Q: What does HSE06 ΔSCF on r2SCAN geometries give for a Zn atom (neighbours O at 1.85, 1.89 and 1.96 Å; nearest metal Zn at 2.98 Å; 2.19 Å from the defect) at an O vacancy (charge +2; the missing O was bonded to 1 In and 2 Zn; nearest metals Zn at 2.2 Å, In at 2.6 Å, Zn at 2.9 Å, Zn at 3.2 Å and In at 3.2 Å) in amorphous In-Ga-Zn oxide (In:Ga:Zn = 3:1:2) (remark: not checked against measurements; a learned potential made the glass; without the cell's charged background, about 0.2 eV higher per unit of positive charge)?
A: The Zn 2p chemical shift in binding energy, referenced to the average of all Zn sites in the defect-free film is 0.85 eV.

Q: What does r2SCAN+rVV10 give for the reaction H(g) + F* → HF(g) (abstraction by a radical) at a surface Si atom on (2×1) phase of F-covered Si(001) (A = 2.36 nm² per surface cell)?
A: The zero-point energy correction to the reaction energy from the separated reactants to the separated products is 0.18 eV.

Q: What does GGA-PBEsol give for a periodically ordered alloy containing 1 Sc_Ga per 8 Ga lattice sites in gallium arsenide in F-43m (F-43m Ga7ScAs8 simulation cell, zero net charge)?
A: The average cell edge a reduced to the host unit cell is 5.722 angstrom.

Task: estimate the LC-ωPBE-D3(BJ)/SMD//B3LYP-D4 with no outer waters result for the aqueous conversion of [Cu(C3H2O4)(H2O)2]⁻ (T-shaped, singlet, ligand bound by 1 carboxyl O) to [Cu(C3H3O4)(OH)]⁻ (linear, singlet, ligand bound by 1 carboxyl O, protonated at carboxyl O) (balanced by liquid water; ligand, in any protonation state: malonate) (remark: not checked against measurements).
Answer: standard Gibbs energy change (ΔG°, 25 °C) -8.4 kJ/mol

Q: What does ωB97M-V/SMD//B3LYP-D4 give for the aqueous cleavage of the Si-H bond of SiH(SiH3)2-H (a cluster model of silicon) by HF2⁻ (6 further explicit waters, etchant at 1 mol/L, associative path) (remark: this method missed its lab check; the change with temperature is unreliable)?
A: The overall free-energy barrier ΔG‡ (80 °C, largest climb from the reactants or any earlier minimum) is 93.0 kJ/mol and the log10(k_Eyring/s⁻¹) per bond at 80 °C with 1 mol/L etchant is -0.9.

Q: What does r2SCAN+rVV10 on rev-vdW-DF2 geometries give for one Ni atom on free-standing monolayer 1H-TaS2 with one Ta vacancy (remark: this method missed its lab check; noisy, as this method makes the sheet falsely magnetic)?
A: The binding strength at the deepest site, measured from the isolated atom (positive if bound) is 7.53 eV, the saddle-point energy for passing through, measured from the free-atom limit is -7.15 eV, the relative energy of the deepest site (zero: adatom on pristine sheet) is -3.54 eV and the saddle-point energy for permeation through the sheet, relative to an adatom on the pristine sheet is -3.16 eV.

Task: estimate the r2SCAN with half a core hole result for an O atom (of a hydroxyl; neighbours Zn at 2.09 Å (which has 4 O), Ga at 2.11 Å (5 O), In at 2.15 Å (5 O); H at 0.993 Å; 0.99 Å from the defect) at interstitial H (charge +1; as a hydroxyl; nearest metals Zn at 2.5 Å, In at 2.6 Å, Zn at 2.6 Å, Ga at 2.7 Å and Zn at 2.9 Å) in low-density amorphous InGaZnO4 (5.53 g/cm³) (broadened by 1 eV, energy scale aligned to the experimental peak of ZnO) (remark: not checked against measurements; a learned potential made the glass; the structure isn't a minimum in HSE06; includes a lasting rearrangement of the glass).
Answer: σ_peak (O K-edge absorption, 1st of 3 peaks) 0.72 Mb, O K-edge absorption cross section at the 2nd of 3 peaks 1.36 Mb and photoabsorption cross-section σ at the 3rd of 3 O K-edge peaks 0.88 Mb

Task: estimate the transition-state theory on HSE06-D3(BJ)//r2SCAN+rVV10 result for the reaction Mo(cht)(CO)2* + H2 → Mo(cht)(CO)(H2)* + CO on amorphous Al2O3 with 7.2 OH per nm², carrying the product of Mo(cht)(CO)3 → Mo(cht)(CO)2* + CO (1.11 nm² supercell, gas pressure 10 Pa) (remark: not checked against measurements; one patch of a glass that a learned potential made; the ligand could probably leave far faster unaided; the slab has a lower form).
Answer: log10[k(250 °C)/s⁻¹] for the adsorbed precursor state reacting -3.9